{"formula": "amorphous HfO2 with 6.7 OH per nm²", "case": "C atom (in C4H10O3P; bonded to 3 H and C) of reacted BuPO3H2 (split into C4H10O3P (on Hf) and H (on O)), coverage 0.42 per nm²", "xc": "r²SCAN ΔSCF on r²SCAN+rVV10 geometries", "remark": "its lab check passed, but had no case like this; one small patch, and a learned potential made the glass; other products may be lower", "binding energy Eb of the carbon 1s level with respect to the vacuum level of the surface without adsorbates (calibrated to one measured line) [eV]": 289.56}
{"formula": "clean W(110)", "case": "C atom (bonded to 3 H and N; C-N 1.44 Å; one of 4 alike) of intact adsorbed Sn(NMe2)4, surface coverage 0.88 nm⁻²", "xc": "RPBE ΔSCF on r²SCAN+rVV10 geometries", "remark": "its lab check passed, but had no case like this; at best metastable, as a reacted form is lower", "EB(C 1s) (EF = 0, calibrated to one experimental line) [eV]": 285.06}
{"formula": "amorphous SiO2 with 4.1 OH per nm²", "case": "C atom (in a molecule with no bond to the surface; bonded to 3 H and C; one of 3 alike) of intact adsorbed tBuNH2, coverage 0.69 per nm²", "xc": "PBEsol ΔSCF on r²SCAN+rVV10 geometries", "remark": "its lab check passed, but had no case like this; one small patch, and a learned potential made the glass; the surface is metastable, as it has a lower form; at best metastable, as a reacted form is lower", "binding energy Eb of the carbon 1s level with respect to the vacuum level of the surface without adsorbates (calibrated to one measured line) [eV]": 290.01}
{"formula": "Si0.5Ge0.5(100)-(2×1), with one Cl on each dimer atom", "case": "C atom (bonded to 3 H and N; C-N 1.45 Å; one of 6 alike) of intact adsorbed Hf(NMe2)4, coverage 0.82 per nm²", "xc": "HSE06 ΔSCF on r²SCAN+rVV10 geometries", "remark": "its lab check passed, but had no case like this; one random arrangement of the alloy; at best metastable, as a reacted form is lower", "binding energy Eb of the carbon 1s level with respect to the vacuum level of the surface without adsorbates (calibrated to one measured line) [eV]": 291.04}
{"formula": "clean β-Si₃N₄(0001) surface", "case": "C atom (bonded to 3 H and C; one of 9 alike) of intact adsorbed Ta(NtBu)(NEt2)3, surface coverage 0.67 nm⁻²", "xc": "HSE06 ΔSCF on r²SCAN+rVV10 geometries", "remark": "its lab check passed, but had no case like this; the surface is metastable, as it has a lower form", "binding energy Eb of the carbon 1s level with respect to the vacuum level of the surface without adsorbates (calibrated to one measured line) [eV]": 290.69}
{"formula": "clean AlN(10-10) surface", "case": "C atom (in C10H24N3W; bonded to N and 3 C; one of 2 alike) of reacted W(NtBu)2(NMe2)2 (split into C10H24N3W (on Al and N) and C2H6N (on Al)), surface coverage 0.59 nm⁻²", "xc": "PBEsol ΔSCF on r²SCAN+rVV10 geometries", "remark": "its lab check passed, but had no case like this; other products may be lower", "binding energy Eb of the carbon 1s level with respect to the vacuum level of the surface without adsorbates (calibrated to one measured line) [eV]": 291.34}
{"formula": "amorphous InGaZnO4 with 6.9 OH per nm²", "case": "C atom (in C5H14NOSn; bonded to 3 H and C; one of 2 alike) of the adsorbed product of the step O-Sn(iPr)(NMe2)2* + H2O → O-Sn(iPr)(NMe2)(OH)* + HNMe2 (earlier: Sn(iPr)(NMe2)3 binds at O-H and loses NMe2 as HNMe2), coverage 0.86 per nm²", "xc": "r²SCAN ΔSCF on r²SCAN+rVV10 geometries", "remark": "its lab check passed, but had no case like this; one small patch, and a learned potential made the glass; the surface is metastable, as it has a lower form; the product may have lower forms", "binding energy Eb of the carbon 1s level with respect to the vacuum level of the surface without adsorbates (calibrated to one measured line) [eV]": 289.93}
{"formula": "Al₂O₃(1-102) (α phase, hydroxylated, terminal OH: 4.1 nm⁻², bridging OH: 4.1 nm⁻²)", "case": "C atom (in C5H7O2; bonded to 3 H and C; one of 2 alike) of reacted acetylacetone (enol) (split into C5H7O2 (on Al) and H (on O)), surface coverage 0.82 nm⁻²", "xc": "r²SCAN ΔSCF on r²SCAN+rVV10 geometries", "remark": "other products may be lower", "binding energy Eb of the carbon 1s level with respect to the vacuum level of the surface without adsorbates (calibrated to one measured line) [eV]": 290.19}
{"formula": "clean Cu₂O(111) surface", "case": "C atom (in C2H5; bonded to 3 H and C) of reacted GaEt3 (split into C4H10Ga (on O) and C2H5CuO (with CuO from the slab, with no bond to the surface)), surface coverage 0.81 nm⁻²", "xc": "PBEsol ΔSCF on r²SCAN+rVV10 geometries", "remark": "its lab check passed, but had no case like this; another termination may be more stable; the surface is metastable, as it has a lower form; includes a rearrangement of the slab; other products may be lower", "binding energy Eb of the carbon 1s level with respect to the vacuum level of the surface without adsorbates (calibrated to one measured line) [eV]": 289.56}
{"formula": "hydroxylated anatase TiO₂(001) surface (4.7 terminal OH/nm²)", "case": "C atom (in C2H6Al; bonded to 3 H and Al; C-Al 1.97 Å) of the adsorbed product of the step O-H* + AlMe3 → O-AlMe2* + CH4, surface coverage 0.78 nm⁻²", "xc": "PBEsol ΔSCF on r²SCAN+rVV10 geometries", "remark": "its lab check passed, but had no case like this; the real surface's full reconstruction is left out; the product may have lower forms", "binding energy Eb of the carbon 1s level with respect to the vacuum level of the surface without adsorbates (calibrated to one measured line) [eV]": 288.45}
{"formula": "clean MgO(100) surface", "case": "C atom (bonded to H, O and 2 C) of intact adsorbed iPrOH, surface coverage 0.71 nm⁻²", "xc": "PBEsol ΔSCF on r²SCAN+rVV10 geometries", "binding energy Eb of the carbon 1s level with respect to the vacuum level of the surface without adsorbates (calibrated to one measured line) [eV]": 291.29}
{"formula": "p(2×1)-O/Mo(110) (0.5 ML, threefold hollow)", "case": "C atom (in C3H7O; bonded to H, O and 2 C) of reacted Ti(OiPr)4 (split into C9H21O3Ti (on Mo and O) and C3H7O (on Mo)), surface coverage 0.55 nm⁻²", "xc": "r²SCAN ΔSCF on r²SCAN+rVV10 geometries", "remark": "its lab check passed, but had no case like this; other products may be lower", "EB(C 1s) (EF = 0, calibrated to one experimental line) [eV]": 286.18}